Simulation summary

HSE06 gives Fe at the Ga position neighboring Li at the Ga position in alpha-gallium(III) nitride (charge -1, spin 3, about Cs symmetry, nucleus: Ga with 4 N at 1.94 to 1.95 Å, 3.21 Å from the atom with the most spin, mean of 2 alike) (remark: a state with opposed spins is lower; not HSE06's ground state; the isotropic part lacks core polarization) an A_iso(⁶⁹Ga) of 5.45 MHz and a dipolar hyperfine coupling T(⁶⁹Ga) (A∥ = A_iso + 2T) of 0.69 MHz. DD-PBE0 on HSE06 geometries predicts that interstitial Fe in cubic gallium(III) arsenide (charge +1, spin 3/2, about C3v symmetry, nucleus: Ga with 4 As at 2.45 to 2.47 Å, 4.75 Å from the atom with the most spin, mean of 3 alike) (remark: the isotropic part lacks core polarization) has an A_iso(⁶⁹Ga) of 10.6 MHz and a dipolar hyperfine coupling T(⁶⁹Ga) (A∥ = A_iso + 2T) of 0.86 MHz. PBEsol on HSE06 geometries gives C on O's site next to Fe on Ga's site in beta-Ga2O3 (space group C2/m) (charge +3, spin 2, on the Ga site with 6 O at a mean 2.00 Å and the O site with 3 Ga at a mean 1.87 Å, about Cs symmetry, nucleus: Ga with 4 O at 1.79 to 1.92 Å, 2.8 Å from the atom with the most spin, mean of 2 alike) (remark: the isotropic part lacks core polarization) an A_iso(⁶⁹Ga) of 2.86 MHz and a dipolar hyperfine coupling T(⁶⁹Ga) (A∥ = A_iso + 2T) of 0.73 MHz.